{"formula": "P in place of one Mo atom 1.1 Å below the Si-terminated tetragonal MoSi2(112) surface", "case": "P relaxes off the site", "xc": "rev-vdW-DF2", "vertical position of P above the clean surface's outermost atoms [angstrom]": 0.88, "off-site displacement of P [angstrom]": 2.20, "closest phosphorus–silicon contact distance [angstrom]": 2.25, "partial charge on P from Bader analysis [e]": -1.02, "max. host atom displacement [angstrom]": 0.87}